DFT results

Task: estimate the PBEsol result for a thin film exposing the (100) face of YAl3O6 (about 10 Å thick (on the ordered crystal's own axes), with Sc for the outermost Al).
Answer: ⟨dNN⟩ 1.847 angstrom, vertical distance between the top and bottom atoms 9.240 angstrom and nearest-neighbor distance between a substituted site and the rest of the film 1.813 angstrom

Task: estimate the PBEsol result for a neutral Se-on-Mo antisite (site 3 of 4) in a sheet of TiMo4S8Se2 (30-atom cell) (remark: doubtful).
Answer: work function φ 5.5 eV

Q: What does PBEsol give for the BeCdSe2 (010) surface in Pmc2_1 (20.9 Å film)?
A: The surface energy per unit area is 0.4 J/m2.

Task: estimate the PBEsol+SOC result for the (100) surface of La3Mn2N5 in Immm (3.6 Å film) (remark: not the ground state).
Answer: net magnetization 0.8 μB per atom